According to DFT-r2SCAN, O solute at the fcc Rh Σ5 (001) twist boundary (interstitial solute, N/A = 1.38 nm⁻²) has a shortest O-Rh distance of 1.94 Å, a Bader charge of the O solute of -0.87 e and an expansion normal to the boundary, relative to the clean one of 0.07 Å.